Simulation summary

Task: estimate the r2SCAN-D4 result for Cu2(acetylenedicarboxylate)(acetylenedicarboxylate)(difluoropyrazine).
Answer: BE of CF<sub>4</sub> 22.1 kJ mol⁻¹, BE of NF<sub>3</sub> 19.5 kJ mol⁻¹, largest cavity diameter 6.41 Å and limiting pore aperture 5.7 Å

Task: estimate the VASP (PBE) result for mixed F/H-terminated (111) diamond (F:H = 2:1).
Answer: grafting energy 0.718 eV per site

Q: What does DFT-r2SCAN give for Heusler Pd<sub>2</sub>MnGe?
A: The calculated density is 9.55 g/cm^3, the formation energy with respect to competing phases is 59 meV per atom, the E<sub>coh</sub> is 4.25 eV atom⁻¹ and the DOS(E<sub>F</sub>) is 0.41 per eV per atom.

Q: What does DFT-r2SCAN give for the (010) face of NdPaN<sub>2</sub>Se in Pnnm, No. 58?
A: The specific surface energy is 0.94 J m⁻².